compound & symmetry & case & theory & remark & result \\
\hline
TiLiF$_{5}$ & C2/c, no. 15 & lithium interstitial, in the growth that favours it most & r2SCAN with HSE06 band edges & further charges may be stable; Its formation energy is below zero at every Fermi level, so either the crystal takes up this defect in bulk, or a competing phase that would limit it isn't listed & ΔE$_{f}$(q = +1) with the Fermi energy at the VBM -4.63 eV; ΔE$_{f}$(q = 0) with the Fermi energy at the VBM -0.21 eV \\
GeSiS$_{3}$ & P2$_{1}$/c, no. 14 & vanadium incorporated on the germanium sublattice, in the growth that favours it most & r2SCAN+rVV10 with HSE06 band edges & further charges may be stable & ΔE$_{f}$(q = -3) with the Fermi energy at the VBM 9.28 eV \\
LiInMo3O8 & P3m1 & Mo vacancy, in the growth that favours it most & r2SCAN with HSE06 band edges & - & ΔE$_{f}$(q = +2) with the Fermi energy at the VBM 0.29 eV; ΔE$_{f}$(q = +1) with the Fermi energy at the VBM 1.06 eV; ΔE$_{f}$(q = 0) with the Fermi energy at the VBM 2.09 eV; ΔE$_{f}$(q = -1) with the Fermi energy at the VBM 3.67 eV; ΔE$_{f}$(q = -2) with the Fermi energy at the VBM 5.58 eV \\
La$_{2}$O$_{2}$Se & P$\bar{3}$m1, no. 164 & hydrogen at an interstitial site, in the growth that favours it most & r2SCAN with HSE06 band edges & - & ΔE$_{f}$(q = +1) with the Fermi energy at the VBM -0.36 eV; ΔE$_{f}$(q = -1) with the Fermi energy at the VBM 2.90 eV \\
Zn$_{2}$MgTe$_{3}$ & Cc, no. 9 & zinc vacancy, site 4a at 0.0 0.25 0.5, in the growth that favours it most & r2SCAN+rVV10 with HSE06 band edges & further charges may be stable & ΔE$_{f}$(q = +2) with the Fermi energy at the VBM 2.05 eV; ΔE$_{f}$(q = -1) with the Fermi energy at the VBM 2.29 eV; ΔE$_{f}$(q = -2) with the Fermi energy at the VBM 3.26 eV \\
InZn$_{2}$AgS$_{4}$ & I$\bar{4}$2m, no. 121 & hydrogen at an interstitial site, in the growth that favours it most & r2SCAN with HSE06 band edges & - & ΔE$_{f}$(q = +1) with the Fermi energy at the VBM 0.23 eV; ΔE$_{f}$(q = -1) with the Fermi energy at the VBM 3.97 eV \\
Ca5Ga2As6 & Pbam & Sn on As's site, site 4h at 0.02 0.41 0.5, in the growth that favours it most & r2SCAN with HSE06 band edges & - & ΔE$_{f}$(q = -1) with the Fermi energy at the VBM 1.36 eV \\
ZnMgSe$_{2}$ & R3m, no. 160 & magnesium interstitial, in the growth that favours it most & r2SCAN+rVV10 with HSE06 band edges & further charges may be stable & ΔE$_{f}$(q = +2) with the Fermi energy at the VBM -1.52 eV \\
monoclinic Cu$_{2}$SiS$_{3}$ & - & copper interstitial, in the growth that favours it most & r2SCAN with HSE06 band edges & - & ΔE$_{f}$(q = +1) with the Fermi energy at the VBM 0.56 eV; ΔE$_{f}$(q = 0) with the Fermi energy at the VBM 2.45 eV; ΔE$_{f}$(q = -1) with the Fermi energy at the VBM 4.08 eV \\
RuSi$_{4}$P$_{4}$ & P1, no. 1 & nitrogen incorporated on the phosphorus sublattice, site 1a at 0.77 0.64 0.56, in the growth that favours it most & r2SCAN with HSE06 band edges & further charges may be stable & ΔE$_{f}$(q = 0) with the Fermi energy at the VBM 2.12 eV; ΔE$_{f}$(q = -1) with the Fermi energy at the VBM 4.15 eV; ΔE$_{f}$(q = -2) with the Fermi energy at the VBM 6.18 eV \\
GaInCu$_{2}$Te$_{2}$Se$_{2}$ & C2, no. 5 & fluorine incorporated on the tellurium sublattice, in the growth that favours it most & r2SCAN+rVV10 with HSE06 band edges & - & ΔE$_{f}$(q = +1) with the Fermi energy at the VBM 1.19 eV; ΔE$_{f}$(q = -1) with the Fermi energy at the VBM 1.94 eV \\
Zn$_{3}$Se$_{2}$S & Cc, no. 9 & aluminum incorporated on the zinc sublattice, site 4a at 0.0 0.24 0.51, in the growth that favours it most & r2SCAN with HSE06 band edges & - & ΔE$_{f}$(q = +1) with the Fermi energy at the VBM -1.47 eV; ΔE$_{f}$(q = 0) with the Fermi energy at the VBM 1.17 eV \\
MoO$_{3}$ & Pna2$_{1}$, no. 33 & molybdenum interstitial, in the growth that favours it most & r2SCAN with HSE06 band edges & further charges may be stable & ΔE$_{f}$(q = +6) with the Fermi energy at the VBM -11.98 eV \\
WSrON$_{2}$ & P1, no. 1 & oxygen vacancy, site 1a at 0.49 0.0 0.04, in equilibrium with the phases into which the crystal would decompose & r2SCAN with HSE06 band edges & further charges may be stable & ΔE$_{f}$(q = +2) with the Fermi energy at the VBM -2.22 eV; ΔE$_{f}$(q = +1) with the Fermi energy at the VBM -0.93 eV; ΔE$_{f}$(q = 0) with the Fermi energy at the VBM 0.15 eV \\
BaCu2SnS4 & P3121 & Al on Sn's site, in the growth that favours it most & r2SCAN with HSE06 band edges & - & ΔE$_{f}$(q = +1) with the Fermi energy at the VBM 1.09 eV; ΔE$_{f}$(q = 0) with the Fermi energy at the VBM 0.85 eV; ΔE$_{f}$(q = -1) with the Fermi energy at the VBM 0.92 eV \\
clinoenstatite (MgSiO$_{3}$) & P2$_{1}$/c, no. 14 & phosphorus incorporated on the silicon sublattice, site 4e at 0.05 0.16 0.82, in the growth that favours it most & r2SCAN with HSE06 band edges & - & ΔE$_{f}$(q = +1) with the Fermi energy at the VBM -2.81 eV; ΔE$_{f}$(q = 0) with the Fermi energy at the VBM 2.55 eV; ΔE$_{f}$(q = -1) with the Fermi energy at the VBM 6.95 eV \\